Simulation summary

r2SCAN predicts that Co₂MnS₄ in P4₁22 has a local magnetic moment on Mn of 3.43 μB.
r2SCAN gives NiRh₃Zn₂ in Cmmm a local magnetic moment on Ni of 1.19 μB.
r2SCAN predicts that O₆PtScSr₂ in Fm3̄m has a local magnetic moment on Pt of 0.32 μB and a local magnetic moment on O of 0.09 μB.
r2SCAN predicts that FeMnSnTi in F4̄3m has a local magnetic moment on Ti of -1.08 μB, a local magnetic moment on Mn of 3.60 μB and a local magnetic moment on Fe of 2.74 μB.
r2SCAN+U gives O₆PuTi₂ in C2/m a local magnetic moment on Pu of 3.60 μB.
r2SCAN predicts that F₆KNpRb₂ in P2₁/c has a local magnetic moment on Np of 3.43 μB.
r2SCAN+rVV10 gives CaCl₆Pu in R3̄ a local magnetic moment on Pu of 3.86 μB.
r2SCAN gives Co₉Cr₂Fe in P4/mmm a local magnetic moment on Cr of -2.81 μB and a local magnetic moment on Fe of 3.02 μB.